Task: estimate the ωB97M-V//ωB97X-D3(BJ) result for gaseous Si(SiCl3)Cl (name: chloro(trichlorosilyl)silicon) (remark: not checked against measurements).
Answer: vertical electron affinity 1.83 eV, adiabatic electron affinity 2.24 eV and anion vertical detachment energy 2.52 eV